WC predicts that the (100) surface plane of TaCrO₄ (space group Pmn2₁, #31) (7.6 Å slab) (remark: doubtful: it includes the strain energy of another functional's geometry) has a surface energy σ of 1.53 J/m².
optB88-vdW predicts that CsSnICl2 (space group P4/mmm) has an average electron effective mass of 0.12 m_0.
PET-OMat-S (machine-learned potential) predicts that a neutral gold-site vacancy in AuSb₂ (space group Pa-3, #205) (24-atom supercell, Au-rich conditions) has a defect formation energy of 1.17 eV.
B3LYP predicts that substitutional bismuth on the germanium site in GeSi₃O₈ (space group Immm, #71) (1/4 substitution) (remark: doubtful) has a net spin magnetisation per cell of 1 μB.
CHGNet 0.3.0 (machine-learned potential) predicts that the (10-10) surface of hcp Al (space group P63/mmc) (4.9 Å film) has a surface energy σ of 0.46 J/m². Measurements on Al (Fm-3m) find a mean surface energy of 0.98 J/m² (crystal-vapor).
PBE predicts that ReSTe (space group F-43m, #216) has a calculated occupied-unoccupied gap of 0.070 eV.
PBE predicts that substitutional aluminum on the zinc site in ZnCdMg₂O₄ (space group P4mm, #99) (1/4 substitution) has a calculated largest eigenvalue gap in the neighborhood of the Fermi level of 0.228 eV and a calculated occupied-unoccupied gap of 0.000 eV.
PBE gives the (010) surface of Cu3In2AlO6 (space group C2/m) (14.4 Å film) a calculated E_g (direct) of 0.295 eV.
MACE-MPA-0+D3(BJ) (machine-learned potential) predicts that LaSO (space group Cmce, #64) has a formation energy of -2.89 eV per atom.
r²SCAN gives W₄Ta₂C₅N (space group Cm, #8) a mean N–neighbor distance (6 nearest neighbors) of 2.214 Å and a mean C–neighbor distance (6 nearest neighbors) of 2.221 Å.
PBEsol+D3(BJ) gives Ga₂SeS (space group P-6m2, #187) a calculated largest eigenvalue gap in the neighborhood of the Fermi level of 1.111 eV and a calculated occupied-unoccupied gap of 1.111 eV.
r²SCAN gives a neutral arsenic-site vacancy (next to 1 Ga and 3 In) in CuPt-ordered GaInAs₂ (space group R3m, #160) (simulation box of 28 atoms) a mean outward displacement of first-shell atoms from the defect site of -0.238 Å and a largest displacement of a host atom of 0.498 Å.
r²SCAN predicts that substitutional tin on the tungsten site in WNbCN (space group P3m1, #156) (1/9 substitution) has a density of electronic states g(E) within roughly 0.4 eV on either side of the Fermi level of 0.311 states/eV per atom.
PBE+D3(BJ) predicts that SnCuO₂ (space group P4mm, #99) has an a-axis lattice constant of 3.847 Å, a c-axis length of 4.132 Å, a theoretical density of 5.817 g cm⁻³, a mean nearest-neighbour distance of 2.032 Å and a mean interlayer d-spacing of 4.132 Å.
r²SCAN gives Li substituting for Zn in Mg2ZnO3 (space group P2/m) (1 in 8) a net spin magnetisation per cell of 1 μB and a maximum spin magnetic moment on a single atom of 0.085 μB.
MACE-MPA-0 (machine-learned potential) gives Al substituting for Ge (site 2 of 2) in ScGe2SbTe5 (space group P3m1) (1 in 8) (remark: doubtful: it includes the strain energy of another functional's geometry) an energy of substitution of -0.16 eV.
PBEsol gives substitutional antimony on the tin site (site 1 of 2) in Sn₃GeO₈ (space group Immm, #71) (1/6 substitution) (remark: doubtful) an energy of substitution of 1.29 eV.
LDA gives a neutral zinc-site vacancy in ZnHgCd₃Se₅ (space group Cm, #8) (40-atom supercell, elemental reference states) (remark: doubtful: it includes the strain energy of another functional's geometry) a defect formation energy of 3.26 eV.
PBE predicts that the (10-10) surface plane of AgMg (space group R-3m, #166) (3.5 Å slab) has a calculated bandgap of 0.00 eV. As measured, bulk AgMg (Pm-3m) has a band gap of 0 eV (metallic, no gap).
PBEsol gives ZnMg₃O₄ (space group C2/m, #12) an a-axis lattice constant of 9.904 Å, a b-axis lattice constant of 2.991 Å and a c-axis length of 5.174 Å.
HSE06 predicts that substitutional zinc on the aluminum site (site 1 of 4) in Al₄Se₃S (space group P3m1, #156) (1/16 substitution) has a calculated largest eigenvalue gap in the neighborhood of the Fermi level of 1.380 eV, a calculated occupied-unoccupied gap of 0.000 eV, a net spin magnetisation per cell of 0.969 μB and a maximum spin magnetic moment on a single atom of 0.081 μB.
PBE gives the (110) surface plane of B19 CdMg (6.9 Å slab) an electron work function of 3.86 eV.
LDA gives an atomically thin sheet of B₂CS a hole eff. mass (directional harmonic avg.) of 0.412 m_0.
LDA gives the (110) surface of rock-salt CaSe (space group Fm-3m) (10.4 Å film) a surface energy σ of 1.03 J/m².
PET-OMat-S (machine-learned potential) gives Mo₄S₃TeSe₄ (space group Pm, #6) (remark: doubtful: it includes the strain energy of another functional's geometry) a ΔE_mix vs. Pm Mo₄S₃Te₅ and Pm Mo₄S₃Se₅ of 7.532 meV atom⁻¹.
MACE-MPA-0 (machine-learned potential) gives the (100) surface of Al5As4Sb (space group I-4m2) (8.2 Å film) a surface energy σ of 0.60 J/m².
WC gives a (001) film of PtAl (about 10 Å thick) a calculated bandgap of 0.00 eV.
HSE06@PBE predicts that a neutral fluorine-site vacancy (1-fold site) in BiF₅ (space group I4/m, #87) (simulation box of 24 atoms) has a calculated largest eigenvalue gap in the neighborhood of the Fermi level of 3.443 eV, a calculated occupied-unoccupied gap of 1.473 eV, a net spin magnetisation per cell of 1 μB and a maximum spin magnetic moment on a single atom of 0.209 μB.
r²SCAN+rVV10 predicts that GeSb2SeTe3 (space group R3m) (remark: doubtful) has an average electron effective mass of 0.15 m_0.
RPBE gives the (11-20) surface of In3AlP4 (space group P3m1) (8.1 Å film) (remark: doubtful: it includes the strain energy of another functional's geometry) a surface energy σ of 0.47 J/m².
PBEsol predicts that a neutral germanium-site vacancy (site 1 of 2) in Ge₂SiN₄ (space group Cc, #9) (simulation box of 28 atoms) has a net spin magnetisation per cell of 4.001 μB and a maximum spin magnetic moment on a single atom of 0.492 μB.
PBE+D4 predicts that a sheet of In2TeSe (space group R3m) (1 layer) (remark: doubtful: it includes the strain energy of another functional's geometry) has a formation energy of -0.29 eV per atom.